Calculated properties

Crystal; Case; Functional; Remark; Result
gaseous GeClBr; name: bromochlorogermylene; ωB97M-V//ωB97X-D3(BJ); -; "change in cation energy upon geometry optimization from the neutral structure -0.30 eV; energy of the relaxed anion relative to the anion at the neutral geometry -0.26 eV"
gaseous Ga(AsH3); name: (arsine)gallium; ωB97M-V//ωB97X-D3(BJ); -; "change in cation energy upon geometry optimization from the neutral structure -0.12 eV; energy of the relaxed anion relative to the anion at the neutral geometry -0.09 eV"
gaseous TiI4; name: titanium tetraiodide; ωB97M-V//ωB97X-D3(BJ); -; "change in cation energy upon geometry optimization from the neutral structure -0.29 eV; energy of the relaxed anion relative to the anion at the neutral geometry -0.51 eV"
gaseous InH(OH2); name: aquahydridoindium; ωB97M-V//ωB97X-D3(BJ); -; change in cation energy upon geometry optimization from the neutral structure -0.48 eV
gaseous RuMe(CO); name: carbonyl(methyl)ruthenium; ωB97M-V//ωB97X-D3(BJ); -; change in cation energy upon geometry optimization from the neutral structure -0.19 eV
gaseous VCl3I; name: trichloroiodovanadium; ωB97M-V//ωB97X-D3(BJ); -; "change in cation energy upon geometry optimization from the neutral structure -0.19 eV; energy of the relaxed anion relative to the anion at the neutral geometry -0.49 eV"
gaseous POF2; name: difluorooxophosphorus; ωB97M-V//ωB97X-D3(BJ); -; "change in cation energy upon geometry optimization from the neutral structure -1.40 eV; energy of the relaxed anion relative to the anion at the neutral geometry -0.83 eV"
gaseous PtBr4; name: platinum tetrabromide; ωB97M-V//ωB97X-D3(BJ); a ground state's spin is unsure; "change in cation energy upon geometry optimization from the neutral structure -0.22 eV; energy of the relaxed anion relative to the anion at the neutral geometry -0.15 eV"
gaseous Te(OH)(OMe); name: hydroxo(methoxo)tellurium; ωB97M-V//ωB97X-D3(BJ); -; change in cation energy upon geometry optimization from the neutral structure -0.28 eV
gaseous Ta(NMe2); name: (dimethylamido)tantalum; ωB97M-V//ωB97X-D3(BJ); "a ground state's spin is unsure; not a one-electron transition, so may not be a spectrum's first strong band"; change in cation energy upon geometry optimization from the neutral structure -0.13 eV
gaseous InMe(NEtMe); name: (ethylmethylamido)(methyl)indium; ωB97M-V//ωB97X-D3(BJ); -; "change in cation energy upon geometry optimization from the neutral structure -1.27 eV; energy of the relaxed anion relative to the anion at the neutral geometry -0.44 eV"
gaseous HfF4(NCMe); name: (acetonitrile)tetrafluorohafnium; ωB97M-V//ωB97X-D3(BJ); -; cation relaxation energy (E_rearranged − E_neutral geometry) -2.22 eV
gaseous LaCl2(SMe); name: dichloro(methanethiolato)lanthanum; ωB97M-V//ωB97X-D3(BJ); -; "cation relaxation energy (E_rearranged − E_neutral geometry) -0.86 eV; energy of the relaxed anion relative to the anion at the neutral geometry -0.10 eV"
gaseous Sn(SH)2; name: bis(sulfanyl)tin; ωB97M-V//ωB97X-D3(BJ); -; "change in cation energy upon geometry optimization from the neutral structure -0.24 eV; energy of the relaxed anion relative to the anion at the neutral geometry -0.29 eV"
gaseous VI; name: vanadium monoiodide; ωB97M-V//ωB97X-D3(BJ); not a one-electron transition, so may not be a spectrum's first strong band; change in cation energy upon geometry optimization from the neutral structure -0.06 eV
gaseous InH(OEt); name: ethoxohydridoindium; ωB97M-V//ωB97X-D3(BJ); -; "change in cation energy upon geometry optimization from the neutral structure -1.13 eV; energy of the relaxed anion relative to the anion at the neutral geometry -0.48 eV"